First-principles data

r²SCAN linear response, mean field gives cubic perovskite MgCoH3 a mean-field Néel temperature T_N from linear-response theory of 1331 K.
the spins' linear response (PBE+U, then mean field) gives GdReO4Br2 (I-4m2) (transition: Néel) a mean-field Néel temperature T_N from linear-response theory of 3.0 K and a θ_CW (linear response) of -3 K.
r²SCAN linear response, mean field predicts that HgIr2O6 (C2/m) has a mean-field Néel temperature T_N from linear-response theory of 544 K.
r²SCAN linear response gives perovskite KCoF3 (Pm-3m) (transition: Néel) a mean-field Néel temperature T_N from linear-response theory of 293 K and a magnon bandwidth from linear-response theory of 53 meV.
r²SCAN linear response, mean field gives BaCoOS (Cmcm, #63) a mean-field Néel temperature T_N from linear-response theory of 428 K.
r²SCAN linear response, mean field predicts that NaOsO3 (R-3c, #167) has a mean-field Néel temperature T_N from linear-response theory of 933 K.
r²SCAN linear response, mean field predicts that Li2BaOs2O7 (I4/mmm, #139) has a mean-field Néel temperature T_N from linear-response theory of 1030 K.
r²SCAN linear response, mean field gives SrCaCo2N2 (Pmmm) (transition: Néel) a mean-field Néel temperature T_N from linear-response theory of 1356 K.